Crystal  Space group  Case  Method  Remark  Result  expt.
In<sub>3</sub>Al<sub>9</sub>S<sub>14</sub>  No. 6  -  DFT (PBEsol)  -  density of states within about 0.4 eV of the Fermi level 0.165 states/eV per atom  -
In<sub>6</sub>As<sub>2</sub>Sb<sub>3</sub>P  No. 8  -  DFT (PBE)  doubtful: the cell and its end members may not have kept one structure  energy of mixing from In3AsSb2 and In3AsP2 in the Cmc21 structure 15.43 meV/atom  -
Sr2HfSnO6  I4/m  -  SevenNet-l3i5 (machine-learned potential)  -  lowest optical phonon at the zone centre (negative if imaginary) -85.46 cm⁻¹  -
AlGaN<sub>2</sub>  -  (11-20) slab, about 8 Å thick, with In for the outermost Ga  HSE06@PBE  -  ionization energy 5.99 eV  -
MnCdTe<sub>2</sub>  No. 164  (10-10) surface, 14.7 Å film  DFT (PBEsol)  not the ground state; doubtful: it includes the strain energy of another functional's geometry  surface energy 0.48 J/m²  -
Zr<sub>2</sub>PbCaO<sub>6</sub>  No. 25  -  DFT (r2SCAN)  doubtful: it includes the strain energy of another functional's geometry  formation energy -3.13 eV per atom  -
GaLu<sub>3</sub>O<sub>6</sub>  No. 148  Cd replacing Ga (CdGa) (site 2 of 2), 1 in 4  DFT (r2SCAN)  -  lattice constant a 9.185 Å; lattice constant c 10.73 Å; mean distance from the doped site to its 6 nearest neighbours 2.198 Å; change in volume per atom 2.401 %  -
In2GaAs3  Imm2  (100) surface, 8.4 Å film  DFT (LDA)  -  electron affinity 4.04 eV  -
Cd<sub>2</sub>Li<sub>4</sub>SiGeO<sub>8</sub>  No. 6  neutral Li vacancy (VLi) (site 1 of 2), 32-atom cell, from the pure elements  r2SCAN+D3(BJ)-ATM  doubtful: it includes the strain energy of another functional's geometry  formation energy 5.82 eV  -
niobium diarsenide  No. 12  (100) surface, 8.2 Å film  PET-MAD-S 1.6 (machine-learned potential)  -  surface energy 1.46 J/m²  -
marcasite FeTe2  Pnnm  (010) surface, 15.4 Å film  DFT (PBEsol)  -  work function 4.79 eV  -
body-centered cubic potassium  -  (110) surface, 11.2 Å film  WC  doubtful: it includes the strain energy of another functional's geometry  surface energy 0.12 J/m²  K (bcc, Im-3m): mean surface energy = 0.149 J/m²
boron nitride  No. 216  (110) surface, 6.4 Å film  HSE06@PBE  -  ionization energy 7.52 eV  -
HfZr2TiO8  I-4  -  DFT (r2SCAN)  -  hole mass (harmonic mean over directions) 1.666 m_e  -
Ga<sub>3</sub>AlIn<sub>4</sub>S<sub>2</sub>Se<sub>6</sub>  No. 156  -  PET-OMat-S+D3(BJ) (machine-learned potential)  -  volume 26.0 Å³ per atom  -
Ti<sub>2</sub>ZrH<sub>3</sub>  No. 40  neutral Ti vacancy (VTi) (site 1 of 2), 24-atom cell, from the pure elements  DFT (PBE)  -  formation energy 2.34 eV  -
zinc silicon nitride  No. 156  -  PET-OMat-S (machine-learned potential)  -  formation energy -0.52 eV per atom  -
MgGePb<sub>2</sub>N<sub>4</sub>  No. 82  -  PBE+D3  -  density of states within about 0.4 eV of the Fermi level 0.211 states/eV per atom  -
Al<sub>3</sub>InNAs<sub>3</sub>  No. 8  neutral Al vacancy (VAl) (site 1 of 2), 32-atom cell  DFT (PBEsol)  -  largest shift of a host atom 0.425 Å  -
Sc4SeTe5  Cm  sheet, 1 layer  HSEsol  -  ionization energy 5.78 eV  -
AlNbN<sub>2</sub>  No. 164  (11-20) surface, 5.8 Å film  DFT (PBEsol)  doubtful: it includes the strain energy of another functional's geometry  surface energy 2.80 J/m²  -
hcp silver  -  (0001) surface, 14.4 Å film  DFT (PBE)  -  work function 4.41 eV  Ag (phase not stated): work function = 4.43 eV (approximate, surface-state dependent, photoelectric effect)
NbSSe  -  2D slab  DFT (r2SCAN)  doubtful  work function 6.01 eV  -
MoWN<sub>2</sub>  No. 187  -  DFT (PBEsol)  -  formation energy -0.44 eV per atom  -
WC-type niobium nitride  No. 187  (11-20) surface, 8.8 Å film  DFT (PBE)  -  surface energy 2.86 J/m²  -
MgHf2O5  Cmcm  -  DFT (PBE)  -  volume 13.6 Å³ per atom  -
PbSiS₃  R3c  Bi substitutional on Si, 25% Bi  RPBE  -  calculated widest gap near the Fermi level 1.480 eV; calculated gap between filled and empty levels 0.000 eV  -
C  Fd-3m  (110) surface, 3.8 Å film, hydrogen-capped  non-SCC DFTB+LJ (tight binding)  -  calculated smallest direct gap 9.632 eV  bulk C (diamond, Fd-3m): smallest direct gap = 7.3 eV (Γ25'v to Γ15c)
D022 Pd<sub>3</sub>Nb  No. 139  (100) surface, 7.9 Å film  DFT (PBEsol)  doubtful: it includes the strain energy of another functional's geometry  surface energy 2.48 J/m²  -
GeSi3  P3m1  (11-20) surface, 15.6 Å film, hydrogen-capped  DFT (PBE)  -  ionization energy 4.44 eV  -
BaH2  Pnma  La substituting for Ba, 1 in 8  hybrid DFT (HSE06)  -  calculated widest gap near the Fermi level 3.436 eV; calculated gap between filled and empty levels 0.000 eV; largest spin moment on one atom 0.098 μB  -
L11 CuPt  No. 166  (11-20) surface, 6.8 Å film  DFT (PBE)  -  surface energy 1.84 J/m²  -